DFT results

| Formula | Symmetry | System | Method | Result |
|---|---|---|---|---|
| tetragonal MnCo2Pd(110) surface | P4mm | 7.8 Å thick | r²SCAN | DOS near E_F (about ±0.2 eV) 0.603 states/eV per atom; spin polarization near E_F -48.07 %; largest local spin magnetic moment μ_spin 4.162 Bohr magnetons |
| rhombohedral TiTaCN(11-20) surface | R3m | 4.6 Å thick | GGA-PBEsol | DOS near E_F (about ±0.2 eV) 0.484 states/eV per atom |